Simulation summary

Ga3Co2Mn (P4/mmm) / PBEsol+DMFT / largest lasting moment of a d shell in the paramagnet 2.380 μB / largest instantaneous moment of a d shell 2.858 μB
ordered Y3Sc0.5Ga0.5N4 (P2/m) / PBEsol / theoretical smallest direct gap 0.235 eV
In2ZnGeO6 (P-3m1) / rev-vdW-DF2 (remark: doubtful) / lattice constant c 14.12 Å
CoW2Ta2 (I4/mmm) / r2SCAN (remark: not the ground state) / density of states within about 0.2 eV of the Fermi level 0.473 states/eV per atom / spin polarisation near the Fermi level 45.38 % / shear modulus (Hill average) 106.0 GPa / Young's modulus (Hill average) 278.5 GPa / elastic constant C11 392.7 GPa / elastic constant C12 197.6 GPa